1. In substituting for As near the interface between HfO2 and In-terminated InAs(001), 8.2 Å into the InAs from interface 1, the upper cation-terminated (001) face of InAs against HfO2, site bonded to 4 In: DFT-HSE06 (remark: one site in one model; one charge is only metastable; includes a wider rearrangement of the stack; not converged with the cell's size; its depth differs with its charge; this method missed its lab check) ε(+4/+2) − E_VBM, InAs -0.13 eV, E_c − E(+4/+2), InAs 0.37 eV, thermodynamic charge-state transition energy (+4/+2) measured from the valence band top of amorphous HfO2 2.43 eV, (+4/+2) charge transition level below the CBM of amorphous HfO2 3.12 eV